First-principles data

Calculations on a Ge$_{\mathrm{Zr}}$-F$_{\mathrm{O}}$ pair in monoclinic zirconia (charge 0, spin 1/2, on the O site with 3 Zr at a mean 2.09 Å, about C1 symmetry, nucleus: Ge with 4 O at 1.83 to 2.23 Å, part of the defect and with the most spin) with HSE06 (remark: this charge is never the stable one; the isotropic part lacks core polarization) yield a principal ⁷³Ge hyperfine value (smallest in size) of -1109 MHz, a principal ⁷³Ge hyperfine value (middle in size) of -1110 MHz and a principal ⁷³Ge hyperfine value (largest in size) of -1151 MHz. With HSE06, we obtain for Re on Si's site in zinc-blende SiGe (F-43m) (an ordered alloy, charge +1, spin 1, about Td symmetry, nucleus: Ge with 3 Si at 2.41 Å and 1 Re at 2.46 Å, 2.46 Å from the atom with the most spin, mean of 4 alike) (remark: a mean over unlike nuclei or directions; the isotropic part lacks core polarization) a principal ⁷³Ge hyperfine value (smallest in size) of 11.4 MHz, a principal ⁷³Ge hyperfine value (middle in size) of 11.4 MHz and a principal ⁷³Ge hyperfine value (largest in size) of 14.9 MHz. With HSE06, we obtain for Bi on Ge's site next to P on Ge's site in diamond-cubic Ge (Fd-3m) (at the measured lattice, charge +1, spin 1/2, about Cs symmetry, nucleus: Ge with 3 Ge at 2.42 to 2.44 Å and 1 Bi at 2.70 Å, 4.52 Å from the atom with the most spin, mean of 2 alike) (remark: this charge is never the stable one; the isotropic part lacks core polarization) a principal ⁷³Ge hyperfine value (smallest in size) of -12.1 MHz, a principal ⁷³Ge hyperfine value (middle in size) of -12.6 MHz and a principal ⁷³Ge hyperfine value (largest in size) of -26.0 MHz.